We ran HISS on an O vacancy near the interface of a-HfO2 on ML MoS2 (distance to interface 1 = 3.1 Å, in a-HfO2, Hf coordination number 3) (remark: one site in one model; shallow levels aren't counted; a lower structure may be missing) and found that its equilibrium defect charge for any Fermi-level position within the band gap of monolayer MoS2 is 2 e. We ran r2SCAN+rVV10 on a singly coordinated O bonded to one Si near the a-SiO2/monolayer MoS2 interface (1.5 Å into the a-SiO2 from interface 1) (remark: one site in one model; shallow levels aren't counted; a metastable neutral radical may be missing) and found that its equilibrium defect charge for any Fermi-level position within the band gap of monolayer MoS2 is -1 e.